[DFT-PBEsol] Y₆HgIn₅ [Cmmm, orthorhombic]: calculated E_gap = 0.00 eV
[DFT-r2SCAN] B2 NiGa [Pm3̄m, cubic]: calculated E_gap = 0.00 eV